We ran DFT-HSE06 on CoHf2NiSi4 in Pm and found that its theoretical energy band gap is 0.00 eV.